DFT results

Within RPBE//rev-vdW-DF2, dissociation of H from adsorbed SiH$_2$OC(CH$_3$)(CHC(CH$_3$)(O)), leaving SiHOC(CH$_3$)(CHC(CH$_3$)(O))* with H* also adsorbed, at Ir(100) (remark: the saddle is mainly another motion than the bond's breaking) is found to have a forward barrier E$_a$,fwd, referenced to the adsorbed reactant of 0.30 eV. CHCCCHCO* → CHCCCH* + CO* on Rh(100) was studied in rev-vdW-DF2 (remark: this method missed its lab check), where its forward barrier E$_a$,fwd, referenced to the adsorbed reactant equals 0.58 eV. HCOOH* → CHOH* + O* on Ru(10-15) precovered with 1.2 dmpd nm⁻² (1.69 nm² cell, dmpd: 2,4-dimethylpentadienyl) was studied in optB88-vdW//rev-vdW-DF2 (remark: the same calculation in rev-vdW-DF2 missed its lab check on clean surfaces' barriers), where its forward barrier E$_a$,fwd, referenced to the adsorbed reactant equals 0.83 eV and its E$_{TS}$ − E(separately adsorbed products) equals 1.51 eV.